Simulation summary

Task: estimate the rev-vdW-DF2 result for solid Na4(C8H6F6NO)4 (C8H6F6NO has SMILES C=CCN=C(C=C([O-])C(F)(F)F)C(F)(F)F) (disordered molecular crystal modeled as ordered, space group P21/c, 4 formula units in the primitive cell).
Answer: shortest non-bonded F...C distance between molecules 3.01 Å and shortest non-bonded Na...F distance between molecules 2.74 Å